First-principles data

compound & space group & case & functional & density of states within about 0.2 eV of the Fermi level [states/eV per atom] \\
\hline
PbTiN₂ & R-3m & P = 8 GPa & DFT (LDA) & 0.126 \\
Hf₂Au₃In₃ & Amm2 & - & RPBE & 0.527 \\